mBJ predicts that Al2GeO7Si [Cm, No. 8] (remark: doubtful) has a hole conductivity effective mass (directional harmonic mean) of 2.422 m0.
PBEsol gives BaTiO3 [Amm2] (+1.5% uniaxial strain along [001], other dimensions held) a frequency of the lowest Γ-point optical mode (negative values denote imaginary frequencies) of -43.27 cm⁻¹, a ⟨ε∞⟩ of 5.857 and a polarization-averaged long-wavelength refractive index of 2.420. Experiment gives unstrained BaTiO3 (P4mm) an electronic permittivity of 5.4. Experiment gives unstrained BaTiO3 (orthorhombic, Amm2) a refractive index of 2.395 (at 589 nm, least principal value).
SevenNet-0 (machine-learned potential) gives Li3AgC2O6 [C2/m] (at 12 GPa) a volume per atom of 9.0 Å³ per atom.
optB88-vdW predicts that ordered In0.5Al0.5BN2 [Pm, No. 6] ((010) biaxial strain, ε = +3%) has a calculated minimum vertical band gap of 0.295 eV.